Calculated properties

When Ti at infinite dilution in trigonal cobalt aluminum silicide (Co2AlSi2) (P-3m1) is calculated with r2SCAN meta-GGA (remark: it replaces Al; with a chemical potential of -0.3 eV for the replaced atom), the heat of solution from its element is -0.34 eV.

We ran r2SCAN meta-GGA on Cu at infinite dilution in cubic zirconium titanium nitride (ZrTi7N8) (Fm-3m) (remark: it replaces Zr; with a chemical potential of -2.88 eV for the replaced atom) and found that its heat of solution from its element is 1.16 eV.

We ran r2SCAN meta-GGA on In at infinite dilution in hexagonal W-Co compound WCo3 (P-6m2) (remark: it replaces Co; Another defect let the crystal relax to a form that is 4 meV per atom lower, so the crystal may be unstable, though in a metal so small a gain may come from the sampling of k-points; with a chemical potential of 0.0 eV for the replaced atom) and found that its heat of solution from its element is 0.01 eV.

When Sc at infinite dilution in hexagonal Y-Ni-Al compound YNi2Al3 (P6/mmm) is calculated with r2SCAN meta-GGA (remark: it replaces Y; with a chemical potential of -0.92 eV for the replaced atom), the heat of solution from its element is -0.88 eV.

When Ba at infinite dilution in CsCl-type CoAl is calculated with r2SCAN meta-GGA (remark: it replaces Al; with a chemical potential of -1.07 eV for the replaced atom), the heat of solution from its element is 7.12 eV.

We ran r2SCAN meta-GGA on a dilute S solute in rock-salt VN (Fm-3m) (remark: it replaces N; with a chemical potential of -1.58 eV for the replaced atom) and found that its heat of solution from its element is 0.77 eV.

When a dilute O solute on B's site in YB6 (Pm-3m) is calculated with r2SCAN meta-GGA (remark: with a chemical potential of -0.02 eV for the replaced atom), the heat of solution from its element is -0.89 eV.

We ran r2SCAN meta-GGA on Sb at infinite dilution in tetragonal Mo5Si3 (remark: it replaces Si; with a chemical potential of -0.75 eV for the replaced atom) and found that its heat of solution from its element is 1.55 eV.

When Ca at infinite dilution in L10 MnPt is calculated with r2SCAN meta-GGA (remark: it replaces Mn; with a chemical potential of -1.23 eV for the replaced atom), the heat of solution from its element is -0.32 eV.

When Si at infinite dilution in cubic titanium copper oxide (Ti3Cu3O) (Fd-3m) is calculated with r2SCAN meta-GGA (remark: it replaces Cu; with a chemical potential of -0.02 eV for the replaced atom), the heat of solution from its element is -1.50 eV.

We ran r2SCAN meta-GGA on Mn at infinite dilution in tetragonal Co-Pt compound Co4Pt5 (I4/mmm) (remark: it replaces Co; with a chemical potential of -0.1 eV for the replaced atom) and found that its heat of solution from its element is -1.08 eV.

When P at infinite dilution in tetragonal zirconium silicide (Zr5Si4) (P4_12_12) is calculated with r2SCAN meta-GGA (remark: it replaces Si; with a chemical potential of -1.24 eV for the replaced atom), the heat of solution from its element is -2.35 eV.

When a dilute P solute in Pt3Si (Pnma) is calculated with r2SCAN meta-GGA (remark: it replaces Si; with a chemical potential of -2.41 eV for the replaced atom), the heat of solution from its element is -1.28 eV.

We ran r2SCAN meta-GGA on Al at infinite dilution in epsilon-Ti2N (P4_2/mnm) (remark: it replaces Ti; with a chemical potential of -0.37 eV for the replaced atom) and found that its heat of solution from its element is 1.56 eV.

When a dilute Ni solute in W5Si3 (I4/mcm) is calculated with r2SCAN meta-GGA (remark: it replaces Si; with a chemical potential of -0.47 eV for the replaced atom), the heat of solution from its element is -0.91 eV.

When Ca at infinite dilution in Zr3AlC2 MAX phase is calculated with r2SCAN meta-GGA (remark: it replaces Al; with a chemical potential of -0.73 eV for the replaced atom), the heat of solution from its element is 1.19 eV.

We ran r2SCAN meta-GGA on P at infinite dilution in triclinic nickel palladium silicide (Ni7PdSi8) (P-1) (remark: it replaces Si; with a chemical potential of -0.1 eV for the replaced atom) and found that its heat of solution from its element is 0.08 eV.

We ran r2SCAN meta-GGA on a dilute Ca solute in Y5Ge3 (P63/mcm) (remark: it replaces Y; with a chemical potential of -0.33 eV for the replaced atom) and found that its heat of solution from its element is -0.03 eV.

We ran r2SCAN meta-GGA on a dilute Cu solute in Zr5Te4 (I4/m) (remark: it replaces Zr; with a chemical potential of -0.33 eV for the replaced atom) and found that its heat of solution from its element is 0.98 eV.

When Al at infinite dilution in cubic W (Pm-3n) is calculated with r2SCAN meta-GGA (remark: it replaces W), the heat of solution from its element is 0.05 eV, the change of volume is -2.6 Å³ per solute atom and the strongest binding with a neighbouring vacancy is 0.14 eV.

We ran r2SCAN meta-GGA on dilute Zr_W in ε-W2C (remark: with a chemical potential of 0.0 eV for the replaced atom) and found that its heat of solution from its element is -1.34 eV.

We ran r2SCAN meta-GGA on Al at infinite dilution in β-brass (CuZn) (Pm-3m) (remark: it replaces Zn; with a chemical potential of -0.18 eV for the replaced atom) and found that its heat of solution from its element is -0.54 eV.

We ran r2SCAN meta-GGA on dilute Ba_Nb in Nb2CS MAX phase (remark: with a chemical potential of -0.28 eV for the replaced atom) and found that its heat of solution from its element is 3.65 eV.

We ran r2SCAN meta-GGA on a dilute Mo solute in NbAs (I41md) (remark: it replaces Nb; with a chemical potential of -1.35 eV for the replaced atom) and found that its heat of solution from its element is -0.19 eV.